Computed values

1. Sc2TeSe2 [Immm]: r2SCAN+rVV10 heat of formation -1.76 eV per atom
2. Sn3O4 [P21/c], P on Sn's site: the study of a defect (r2SCAN+rVV10, against HSE06's band edges) formation energy of the defect with the Fermi level at mid-gap, under growth conditions that favour it 1.52 eV
3. Lu2ZrO5 [Cmcm]: HSEsol calculated direct band gap 5.86 eV, ρ_calc 7.38 g cm⁻³, energy relative to competing phases 37 meV per atom
4. KPtGe2 [Cmcm], (100) facet: r²SCAN work function Φ 3.30 eV
5. Ti2GeSi3 [C2221], (130) surface: PBEsol E_surf 1.89 J/m2
6. K3SbSeS3 [Cmc21], (010) facet: r²SCAN E_surf 0.23 J/m2
7. K2(SH)I [P21/m]: G0W0 with spin-orbit coupling calculated band gap E_g 6.11 eV
8. HoAgTe2 [P-421m]: HSE06 (remark: 4f levels left out) calculated direct band gap 1.45 eV
9. Mg4In2N [I41/amd], (001) facet: r²SCAN E_surf 0.97 J/m2
10. Ga3O3N [Ima2]: r²SCAN magnetization M 0.00 μ_B/atom
11. D03 Fe3Co, isolated Nb impurity: r²SCAN enthalpy of dissolution per Nb atom 0.53 eV, Nb solution enthalpy at saturation 0.57 eV, change in crystal volume on incorporating a single niobium impurity 6.5 Å^3
12. FeSi-type RhSi: r²SCAN shear modulus 95 GPa, Young's modulus E 253 GPa
13. SmCo9Si4 [I4/mcm]: r²SCAN heat of formation -0.40 eV per atom
14. ordered AuIn0.5Ga0.5 [P21/m], (11-2) facet: r²SCAN E_surf 0.50 J/m2
15. Ba3Zn3Ga2 [Cmcm], (041) surface: r²SCAN E_surf 0.44 J/m2
16. Fe2Co2Al7 [C2/m]: r²SCAN incompressibility 137 GPa
17. Mn5Al8 [I-43m]: r²SCAN maximum local magnetic moment 3.21 μB, magnetisation μ_0M 0.00 T, spin polarization ratio at the Fermi energy (absolute value) 0.00 %, energy gain of the FM state over the most stable alternative spin configuration -56 meV per magnetic atom
18. TiZnGa2 [P4/mmm]: r2SCAN+rVV10 shear modulus 81 GPa, Young's modulus E 198 GPa
19. Rb3(SH)S [P21/c]: derived from HSE06, and from the study of self-trapping (r2SCAN+rVV10, with the carrier's self-interaction removed), with any spin-orbit correction calculated separation of the self-trapped hole level from the CBM (any SOC correction included in the gap) 1.80 eV
20. BiSbTe [Pnma]: r2SCAN+rVV10 incompressibility 28 GPa
21. MnAu8 [I4/mmm]: r²SCAN maximum local magnetic moment 4.37 μB, magnetisation μ_0M 0.00 T, spin polarization ratio at the Fermi energy (absolute value) 0.00 %, energy gain of the FM state over the most stable alternative spin configuration -19 meV per magnetic atom
22. Zr2P3S [P4mm], (001) surface: RPBE adsorption energy of atomic nitrogen at the GGA-RPBE level 0.72 eV
23. A15 Ti3Ir [Pm-3n], (111) surface: r²SCAN (remark: on (111), O next to Ti, H to Ir and Ti) activation barrier E_a for H2O(ads) dissociation calculated with the r2SCAN functional 0.15 eV, r²SCAN co-adsorption energy of adjacent H2O fragments -3.15 eV, r2SCAN TS energy for H2O dissociation relative to the gas-phase molecule and clean surface -0.903 eV
24. ordered AgTe1.5S0.5 [P21/c]: HSE06 calculated direct band gap 0.98 eV, calculated E_g^SOC 0.91 eV, ρ_calc 5.45 g cm⁻³, energy relative to competing phases 44 meV per atom
25. Ca2Pt7AlP3 [I-4m2]: r²SCAN shear modulus 57 GPa, Young's modulus E 153 GPa
26. BiSc6S4 [P63/mmc]: r2SCAN+rVV10 heat of formation -1.68 eV per atom
27. perovskite-type ScRh3B: r²SCAN maximum local magnetic moment 0.13 μB, magnetisation μ_0M 0.06 T, spin polarization ratio at the Fermi energy (absolute value) 8 %
28. Ca3GaAs3 [Pnma]: r²SCAN shear modulus 32 GPa, Young's modulus E 80 GPa
29. Y2Cu16Al [R3m]: RPBE (remark: −0.49 eV and −0.40 eV on other faces) adsorption energy of atomic hydrogen at the GGA-RPBE level -0.662 eV
30. V2SiO5 [Fddd]: r2SCAN+U shear modulus 73 GPa, Young's modulus E 195 GPa
31. 1T-ZrTe2 [P-3m1]: r2SCAN+rVV10 incompressibility 27 GPa
32. BeGeN2 [Pna21], (110) facet: r²SCAN E_surf 2.10 J/m2